First-principles data

Within r²SCAN, polar orthorhombic (Pca21) Hf0.5Zr0.5O2 with Al on 6.25% of the cation sites, compensating vacancies on 1.56% of the O sites and uncompensated vacancies on 3.12% of the O sites (stress-free, one quasi-random Hf15Zr15Al2O61 cell, single domain, axis 1 the long one and 3 along the polarization as counted from fluorite) (remark: not checked against measurements) is found to have an effective thin-film piezoelectric constant d33,f, clamped in plane, along c of -4.53 pm/V.
the combined attack of HF and H₃O⁺ on a SiF₃-OSi(OSiH₃)₃ cluster representing SiO₂ with Si–O bond rupture in aqueous medium (3 further explicit waters, etchant at 1 mol/L, its parts already together, an alternative to the lowest path found, associative path) was studied in ωB97M-V/SMD//B3LYP-D4 (remark: this method missed its lab check), where its Δ‡G at 25 °C (greatest increase from the reactants or any preceding local minimum) equals 46.9 kJ mol⁻¹.
the gas-phase abstraction reaction of GeCl₄ with CH₃ to give GeCl₃ and CH₃Cl was studied in PW6B95-D3(BJ)//ωB97X-D3(BJ) (remark: the same calculation in ωB97M-V missed its lab check on activation energies), where its ΔH‡ (298 K, doublet path, vs. separated reactants) equals 52.9 kJ mol⁻¹.
Within optB88-vdW//rev-vdW-DF2, CH₃N(CH)CHCN(CH₂)CH₃ on the (0001) surface of cobalt (remark: the same calculation in rev-vdW-DF2 missed its lab check) is found to have an energy of formation from CH₄(g), NH₃(g) and H₂(g) of 6.53 eV.
Within LDA, wurtzite-structure AlN containing 12.5 at.% beryllium and 12.5 at.% hafnium relative to total cations (stress-free, one quasi-random Al36Be6Hf6N48 cell) is found to have a stiffened longitudinal acoustic velocity along c of 8.43 km s⁻¹.
thermal ALD of ruthenium films on the (0001) surface of ruthenium by successive exposures to [Ru(η4-C4H6)(η6-C6H5Et)], CH₃CH₂I and H₂ (doses: 10 Pa for 2 s then 100 Pa for 10 s then 100 Pa for 10 s, with 5 s purges, PhEt: ethylbenzene) was studied in a mean-field microkinetic model on optB88-vdW//rev-vdW-DF2 (worse than guessing on published processes) (remark: this model missed its lab check; the precursor already loosens a ligand as it lands; the model has no sink for the precursor's carbon, so any that stays limits growth; no growth of Ru, with solid C favoured; that may be false, as this functional puts deposition too far uphill; not yet steady), where its net growth per cycle (GPC) of Ru at 100 °C equals 0.0094 atoms/nm².
Within ωB97M-V//r2SCAN+rVV10, the reaction CH3(g) + H* → CH4(g) (abstraction by a radical) at a surface N adatom on H-passivated GaN(0001) (2×2) surface with N adatoms (1.05 nm² cell) (remark: not checked against measurements) is found to have an overall reaction energy, from separated reactants to separated products of 0.26 eV, a reaction energy to the adsorbed product state, referenced to the separated reactants, before desorption of 0.18 eV and a desorption energy of the gaseous product of 0.08 eV.
Within rev-vdW-DF2, the band of the Mo-O stretch of O bonded to Mo (one mode per cell) at the reacting site after the step MoO2Cl2 → MoO2Cl* + Cl* on adsorbate-free Si(100) with tilted dimers in a p(2×2) arrangement (1.2 nm² cell) (remark: the product may have lower forms) is found to have a ν̃_harm of 992 1/cm.
Within HSE06, a Ga atom (bonded to 4 As at 2.47 to 2.48 Å; 9.3 Å into the In0.5Ga0.5As from the interface) in a stack of Al₂O₃/cation-terminated In₀.₅Ga₀.₅As(001) (remark: one small model of the interface; the alloy is an ordered stand-in) is found to have a ground-state intrinsic atomic orbital (IAO) charge on the gallium atom of 0.10 e.
The reaction Si-O + HBr → Si-Br + H-O of one molecule with one Si-O bond in organosilicate glass (SiCOH) with two methyl groups to three Si (modelled as Si27C18O45H54) (at one 1.63 Å bond picked for a low transition state, with the attacked Si bonded to 3 O and 1 C, and the leaving O to 2 Si at an angle of 140° to the bond) was studied in PBE0-D3(BJ) on r2SCAN+rVV10 geometries (remark: the same calculation in r2SCAN+rVV10 missed its lab check on reaction energies; the glass is a bond-switching model), where its energy change on reaction, starting from the free gas and the gas-free glass (negative when favoured) equals -0.20 eV.
SiMe3(NEt2) adsorbed on hydroxylated monoclinic ZrO2(-111), with 4.5 bridging OH per nm² (coverage 0.75 per nm², intact) was studied in r2SCAN+rVV10, where its shortest hydrogen bond donated by surface O-H groups, H···N distance equals 1.74 Å, its maximum change in Si–N bond length upon adsorption equals 0.039 Å and its maximum change in C–N bond length upon adsorption equals 0.016 Å.
Within r2SCAN+rVV10 with HSE06 band edges, substitutional Li on the Sn site (Li_{Sn}) in alpha-SnO (remark: this method missed its lab check) is found to have a highest stable charge q of 0.00 e and a lowest thermodynamically stable charge state of -1 e.
Within PBE0-D3(BJ)//ωB97X-D3(BJ), gaseous PdOCl (name: chlorooxopalladium) (remark: not checked against measurements) is found to have an ionization energy without geometry relaxation of 10.65 eV, an adiabatic ionisation energy of 10.64 eV, an EA (vertical) of 3.11 eV, an adiabatic electron affinity of 3.17 eV and an anion VDE of 3.24 eV.
acetylacetone (enol) adsorbed on hydroxylated α-Al2O3(0001), with 15.3 bridging OH per nm² (coverage 0.73 per nm², intact) was studied in r2SCAN+rVV10 (remark: not checked against measurements), where its E_ads (negative for stable adsorption) equals -0.84 eV.
Within DD-RSH-CAM, Sn on P's site in zinc-blende InP (F-43m) is found to have a nearest-neighbour Sn–In distance, charge state +2 of 2.74 Å, an off-center displacement of Sn (charge state +2) of 0.09 Å, a nearest-neighbour Sn–In distance, charge state +1 of 2.69 Å, an off-center displacement of Sn (charge state +1) of 0.07 Å, a nearest-neighbour Sn–In distance, charge state -1 of 2.65 Å and an off-center displacement of Sn (charge state -1) of 0.04 Å.
The reaction O-H* + SiH3(NiPr2) → O-SiH2(NiPr2)* + H2 (first ligand exchange) on α-cristobalite SiO₂(101) with a single-silanol surface concentration of 4.9 × 10¹⁴ cm⁻² (1.63 nm² cell) was studied in r2SCAN+rVV10, where its E_HOMO (slab, vs. vacuum, before reaction) equals -8.31 eV, its lowest unoccupied energy level of the starting slab with respect to vacuum equals -1.60 eV and its change in outward electric dipole moment per cell on forming the activated complex from the unreacted surface equals 0.38 e Å.